Computed values

- C16H11NO2 (space group P-1): r²SCAN+rVV10 formation energy relative to the convex hull 232 meV/atom, E_coh 5.39 eV per atom, crystal density 1.48 g/cm^3
- intermetallic TaNiAu2 (space group #99): r2SCAN meta-GGA mean atoms-in-molecules (AIM) basin volume for Ta 14.1 Å3, mean atoms-in-molecules (AIM) basin volume for Ni 12.3 Å3, mean atoms-in-molecules (AIM) basin volume for Au 18.3 Å3
- Sc2AgC (space group R-3m): r2SCAN meta-GGA interband ε_2 at 0.5 eV 32, interband ε_2 at 0.75 eV 20, interband ε_2 at 1 eV 17, interband ε_2 at 1.25 eV 13, interband ε_2 at 1.5 eV 11, interband ε_2 at 2 eV 13
- C24H22N4O6 (space group P-1): r²SCAN+rVV10 atomic volume 9.0 Å3/atom